Simulation summary

DFT-PBEsol gives monoclinic Cd2 Hg1 Mg1 S2 Se2 in No. 6 an energy of mixing from CdMgSSe and CdHgSSe in the P3m1 structure of 1.916 meV/atom.